Calculated properties

Formula & Space group & Method & Density of states within about 0.4 eV of the Fermi level [states/eV per atom] \\
\hline
Al2Ru3B2 & Cmmm, #65 & DFT-r2SCAN & 0.387 \\